MnVO3 (space group P-1)
functional: r2SCAN+rVV10
net moment: 0.00 μB/atom